DFT results

formula  functional  remark  result
CuGaSe2(101) covered by SrN6(011), lattice match 2  r²SCAN+rVV10  -  ideal work of separation (W_sep) 0.435 J/m²; d_min (film–substrate) 2.05 Å; interfacial dipole -0.996 eV
I41/a ZrGeO4(001) on I-42m Zr3GeO8(001)  r²SCAN+rVV10  -  ideal work of separation (W_sep) 3.13 J/m²; d_min (film–substrate) 2.17 Å; interfacial dipole -0.120 eV
K2S3(110) covered by ZnF2(100)  r²SCAN+rVV10  -  ideal work of separation (W_sep) 0.552 J/m²; d_min (film–substrate) 2.28 Å; interfacial dipole 2.06 eV
PbS(110) covered by ScPO4(100)  r²SCAN+rVV10  -  ideal work of separation (W_sep) 0.759 J/m²; d_min (film–substrate) 2.36 Å; interfacial dipole 0.834 eV
K3P(10-10) covered by ZnO(11-20)  r²SCAN+rVV10  -  ideal work of separation (W_sep) 0.894 J/m²; d_min (film–substrate) 2.24 Å; interfacial dipole 2.35 eV
NiCl2(0001) covered by hexagonal BN(0001)  r²SCAN+rVV10  -  ideal work of separation (W_sep) 0.294 J/m²; d_min (film–substrate) 3.33 Å; interfacial dipole -0.0252 eV
Cu3NbSe4(110) covered by CdF2(110)  r²SCAN+rVV10  -  ideal work of separation (W_sep) 0.814 J/m²; d_min (film–substrate) 1.88 Å; interfacial dipole -0.378 eV
SrO(100) covered by Y3Ge4(001)  r²SCAN+rVV10  this method failed a lab check: work of separation  ideal work of separation (W_sep) 0.815 J/m²
HfN(100) covered by Mo2GaC(10-10)  r²SCAN+rVV10  -  ideal work of separation (W_sep) 2.71 J/m²; d_min (film–substrate) 2.15 Å; Φ(Mo2GaC) − Φ(HfN) 2.07 eV
KMgF3(100) covered by YB6(110)  r²SCAN+rVV10  this method failed a lab check: work of separation  ideal work of separation (W_sep) 0.817 J/m²
Gd2Ti2O7(110) covered by cubic CdSe(110)  r²SCAN+rVV10  -  ideal work of separation (W_sep) 0.455 J/m²; d_min (film–substrate) 2.25 Å; interfacial dipole 1.25 eV
rhombohedral Al2O3(0001) covered by hexagonal C(0001)  r²SCAN+rVV10  this method failed a lab check: work of separation  ideal work of separation (W_sep) 0.504 J/m²
CaSe(100) covered by hexagonal NbN(10-10), lattice match 2  r²SCAN+rVV10  this method failed a lab check: work of separation  ideal work of separation (W_sep) 0.489 J/m²
Ta3N5(001) covered by trigonal Pr2O3(0001)  r²SCAN+rVV10  -  ideal work of separation (W_sep) 2.26 J/m²; d_min (film–substrate) 1.89 Å; interfacial dipole 0.0697 eV
cubic C(100) covered by CaWO4(001)  r²SCAN+rVV10  -  ideal work of separation (W_sep) 1.41 J/m²; d_min (film–substrate) 1.43 Å; interfacial dipole -1.59 eV
PbBrF(001) covered by hexagonal Co(10-10), lattice match 2  r²SCAN+rVV10  this method failed a lab check: work of separation  ideal work of separation (W_sep) 0.802 J/m²
InTe(111) covered by TaS2(0001)  r²SCAN+rVV10  -  ideal work of separation (W_sep) 0.795 J/m²; d_min (film–substrate) 2.56 Å; Φ(TaS2) − Φ(InTe) 2.02 eV
MgO(100) covered by ScPt3(100)  r²SCAN+rVV10  this method failed a lab check: work of separation  ideal work of separation (W_sep) 0.999 J/m²
Cmcm DyCl3(001) on Cmcm Al2TiO5(023)  r²SCAN+rVV10  -  ideal work of separation (W_sep) 0.284 J/m²; d_min (film–substrate) 2.48 Å; interfacial dipole 0.780 eV
CaSnF6(01-12) covered by Al(110), lattice match 2  r²SCAN+rVV10  this method failed a lab check: work of separation  ideal work of separation (W_sep) 0.708 J/m²
Pt(100) covered by BaMoO3(100)  r²SCAN+rVV10  -  ideal work of separation (W_sep) 2.83 J/m²; d_min (film–substrate) 2.29 Å; Φ(BaMoO3) − Φ(Pt) -2.75 eV
K2Se(110) covered by KBr(100), lattice match 2  r²SCAN+rVV10  -  ideal work of separation (W_sep) 0.247 J/m²; d_min (film–substrate) 3.23 Å; interfacial dipole -0.0129 eV
trigonal La2O3(01-11) covered by Pt(100), lattice match 4  r²SCAN+rVV10  this method failed a lab check: work of separation  ideal work of separation (W_sep) 1.51 J/m²
2L-VCl3  r²SCAN+rVV10  -  work of adhesion (Wad) 0.205 J/m²; interlayer sliding stiffness 11.3 GPa/nm; interlayer distance between facing atomic planes 3.06 Å
ZrRu(100) covered by WC(10-10)  r²SCAN+rVV10  -  ideal work of separation (W_sep) 4.88 J/m²; d_min (film–substrate) 2.18 Å; Φ(WC) − Φ(ZrRu) 1.18 eV
tetragonal GeO2(100) covered by tetragonal ZrO2(100)  r²SCAN+rVV10  -  ideal work of separation (W_sep) 0.580 J/m²; d_min (film–substrate) 2.48 Å; interfacial dipole 0.0373 eV
film of Zr(0001) on Sr-ended SrHfO3(010) (orthorhombic perovskite type)  r²SCAN+rVV10  this method failed a lab check: a work of adhesion's change between two substrates  separation work 1.59 J/m²; work of adhesion (capped at twice the metal surface energy) 1.59 J/m²; contact angle (CA) 101 deg
tetragonal HfO2(101) covered by SrF2(111)  r²SCAN+rVV10  -  ideal work of separation (W_sep) 1.09 J/m²; d_min (film–substrate) 2.09 Å; interfacial dipole -1.31 eV
tetragonal ZrO2(001) covered by ferroelectric orthorhombic HfO2(100)  r²SCAN+rVV10  -  ideal work of separation (W_sep) 3.52 J/m²; d_min (film–substrate) 2.13 Å; interfacial dipole 0.161 eV
Mg3Sb2(10-11) covered by Al(110)  r²SCAN+rVV10  this method failed a lab check: work of separation  ideal work of separation (W_sep) 0.714 J/m²
film of Ir(001) on WO3(−101) (monoclinic tungsten trioxide type)  r²SCAN+rVV10  this method failed a lab check: a work of adhesion's change between two substrates  separation work 0.820 J/m²; work of adhesion (capped at twice the metal surface energy) 0.819 J/m²; contact angle (CA) 140 deg
AgYTe2(100) covered by MgF2(110), lattice match 2  r²SCAN+rVV10  -  ideal work of separation (W_sep) 0.357 J/m²; d_min (film–substrate) 2.22 Å; interfacial dipole -0.727 eV